Compound	Symmetry	Method	Plasma frequency [eV]	Root-mean-square Fermi velocity [×10⁵ m/s]	Figure of merit ρ_0λ [×10⁻¹⁶ Ω m²]	Minimum plasma frequency [eV]	Maximum plasma frequency [eV]	ρ × λ (best axis) [×10⁻¹⁶ Ω m²]
Hf4CuC3	P63/mmc	DFT (r2SCAN)	3.10	3.60	19.8	2.85	3.22	18.0
Au2Ba3In3	No. 63	DFT (r2SCAN)	2.86	3.95	24.9	2.54	3.33	18.1